We ran optB88-vdW//rev-vdW-DF2 on the reaction Ru(acac)(CO)* → Ru(acac)* + CO* on Ru(10-11) (acac: acetylacetonate) (remark: this method puts whole depositions too far uphill; close to its periodic image, so may depend on the cell's size) and found that its reaction energy for separately adsorbed reactants and products is 0.00 eV.